crystal	space group	system	method	remark	result
C54 TiSi2	Fddd	-2.4% biaxial strain in the (001) plane	MACE-MPA-0 (machine-learned potential)	-	lowest optical phonon at the zone centre (negative if imaginary) 185.6 cm⁻¹
InGa5As6	R3	-	GGA-PBEsol	-	elastic constant C33 143.5 GPa; elastic constant C44 31.34 GPa; Poisson's ratio (Hill average) 0.255; Vickers hardness (empirical estimate) 5.844 GPa; longitudinal speed of sound in a polycrystal 4.680 km/s; transverse speed of sound in a polycrystal 2.683 km/s
Tl2H2I3Br	Fmm2	biaxially strained by -1% in the (001) plane	PET-MAD-S 1.6 (machine-learned potential)	-	volume 32.0 Å³/atom
orthorhombic copper germanate	-	-	MGGAC	not the ground state	net magnetic moment 0.20 μB/atom
Sc2S	P-3m1	-	MS-PBEl	-	formation energy -1.24 eV/atom
Ta4Rh4Ga2BiSb	I-4	-	GGA-PBEsol	-	bulk modulus 181 GPa
SrAg3Ga2	P6/mmm	-	GGA-PBEsol	-	density of states within about 0.4 eV of the Fermi level 0.431 states/eV per atom
ZrTi2ZnIn2	I4/mmm	-	HSE06	-	lowest optical phonon at the zone centre (negative if imaginary) 73.08 cm⁻¹
cadmium cyanamide	R-3m	biaxially strained by +0.5% in the (0001) plane	HSE06	-	theoretical band gap 3.63 eV
stannite Cu2ZnSiTe4	I-42m	-1.2% biaxial strain in the (100) plane	r²SCAN	-	energy relative to the unstrained cell 1.883 meV/atom; mean in-plane stress, positive in tension -0.957 GPa
Ga4Te3SSe2	Cm	-	PET-OMat-S (machine-learned potential)	-	volume 33.3 Å³/atom
ScZrSnC	P-6m2	-	optB88-vdW	-	volume 18.2 Å³/atom
Ba2Ca2Au4As3P	Cm	-	vdW-DF-C09	-	theoretical band gap 0.00 eV
Ir7Cu	Fm-3m	-	LAK	doubtful	density of states within about 0.2 eV of the Fermi level 1.316 states/eV per atom
HfNiPtPd	Pmmm	-	GGA-PBEsol	-	phonon-limited resistivity at 300 K 11.3 μΩ cm
Al4CO4	Cmc21	-2% uniaxial strain along [010]	DD-RSH-CAM	-	theoretical smallest direct gap 6.790 eV
Nb3Ru	Immm	-	rSCAN	doubtful: it includes the strain energy of another functional's geometry	energy relative to the P4/mmm structure 17.34 meV/atom
Sn2GeSi	Cm	-	mBEEF	doubtful	mean Fermi velocity 8.961 10⁵ m/s
Rb2Cu2HfS4	C222	+3% uniaxial strain along [001]	LDA+U	-	energy relative to the unstrained cell 4.535 meV/atom; uniaxial stress, positive in tension 2.162 GPa
Bi2InTe4Cl	C2/m	-	GGA-PBEsol	-	bulk modulus 23 GPa
ZrRuRhGa	F-43m	-	HSE06	-	theoretical band gap 0.00 eV
CrSi2-type niobium digermanide	-	-	r²SCAN	doubtful: the average over energy may be far from the value at the Fermi level itself, and can even change the other way	density of states within about 0.2 eV of the Fermi level 0.383 states/eV per atom
Al2AsBi	I-42d	on the lattice of Ga2AsBi	r²SCAN	-	mean distance to the nearest neighbour 2.542 Å; mean distance from the Al site to its 4 nearest neighbours 2.603 Å
TiRuNiAl	F-43m	-	PET-OMat-S (machine-learned potential)	-	formation energy -0.68 eV/atom